Calculated properties

Q: What does r²SCAN+rVV10 give for MoVScO7 (space group Pnma, no. 62)?
A: The ρ_calc is 2.74 g/cm3, the ΔE vs. competing phases is 53 meV per atom and the E_coh is 6.20 eV per atom.

Task: estimate the r²SCAN+rVV10 result for Hg3AsS4Cl (space group P63mc, no. 186).
Answer: ρ_calc 6.43 g/cm3, ΔE vs. competing phases 7 meV per atom and E_coh 2.44 eV per atom

Task: estimate the r2SCAN result for Ti3Cu4O8 (space group R-3m, no. 166).
Answer: ρ_calc 4.96 g/cm3, ΔE vs. competing phases 98 meV per atom and E_coh 5.59 eV per atom

Q: What does r2SCAN give for Li2Si2O5·10H2O (space group C2, no. 5)?
A: The ρ_calc is 1.83 g/cm3, the ΔE vs. competing phases is 32 meV per atom and the E_coh is 4.04 eV per atom.

Q: What does r2SCAN give for CsK4GeO4NH2 (space group C2, no. 5)?
A: The ρ_calc is 3.30 g/cm3 and the E_coh is 3.55 eV per atom.

Task: estimate the r²SCAN+U result for Mo2AlFeNa2O10 (space group P-1, no. 2).
Answer: ρ_calc 4.14 g/cm3 and ΔE vs. competing phases 95 meV per atom

Task: estimate the r²SCAN+rVV10 result for ZrPd2BiS6 (space group P-3m1, no. 164).
Answer: ρ_calc 5.45 g/cm3, ΔE vs. competing phases 192 meV per atom, E_coh 4.25 eV per atom and DOS at E_F 0.55 per eV per atom

Q: What does r²SCAN+rVV10 give for Bi3SbTe4Se2 (space group R-3m, no. 166)?
A: The ρ_calc is 7.23 g/cm3, the ΔE vs. competing phases is -2 meV per atom and the E_coh is 2.89 eV per atom.